{"compound": "OsAl", "space_group": "Pm-3m", "system": "solute Li atoms, rich limits set by the pure elements or spontaneous vacancies, ignoring other compounds", "method": "RPBE on r²SCAN geometries", "remark": "the same calculation in r2SCAN missed its lab check; this route is in doubt", "activation energy for Os-vacancy-mediated diffusion at equilibrium under Os-rich conditions, referenced to the most stable site [eV]": 3.76, "equilibrium activation energy for diffusion by the Al vacancy mechanism, relative to its most stable site (Os-rich limit) [eV]": 5.98, "equilibrium activation energy for diffusion by the Os vacancy mechanism, relative to its most stable site (Al-rich limit) [eV]": 3.04, "activation energy for Al-vacancy-mediated diffusion at equilibrium under Al-rich conditions, referenced to the most stable site [eV]": 8.15}